Computed values

Compound  Symmetry  Case  Theory  Result  experimental value
Mg₂TaIn  P4/mmm  -  PET-OMat-S (machine-learned potential)  cell volume per atom 19.7 A^3/atom  -
AlYSn₂  I4/mmm  with the lattice vectors of MgYSn₂  r²SCAN  mean nearest-neighbour (NN) spacing 3.224 Å; mean distance between the aluminum site and the 12 closest atoms 3.263 Å  -
stibnite Sb2S3  Pnma  +4.5% biaxial strain in the (001) plane, other dimensions held  HSE06+D3(BJ)  computed electronic band gap 1.74 eV  unstrained Sb2S3 (stibnite, Pnma): band gap = 1.72 eV
MgAl₂HfO₆  R3  with the lattice vectors of MgSc₂HfO₆  GGA-PBEsol  lowest q = 0 optical phonon frequency ν_opt (minus sign if imaginary) 114.4 cm⁻¹; average high-frequency dielectric constant 3.894; zero-frequency electronic refractive index (directional average) 1.973; birefringence (ne − no) -0.037  -
LiCuSc2Te4  I-42m  -  GGA-PBEsol  B0 36 GPa  -
SrAgBi  I4₁md  under 2 GPa  r²SCAN  lowest q = 0 optical phonon frequency ν_opt (minus sign if imaginary) 24.29 cm⁻¹  -
YRhPtZn  F4̄3m  -  WC  density of electronic states g(E) within roughly 0.2 eV on either side of the Fermi level 0.522 states/eV per atom; average electron speed at the Fermi level 4.342 10⁵ m/s  -
V₂Pt₃Zn  P4/mmm  uniaxial ε_[001] = +1.5%, ε⊥ = 0  GGA-PBEsol  lowest q = 0 optical phonon frequency ν_opt (minus sign if imaginary) 62.67 cm⁻¹  -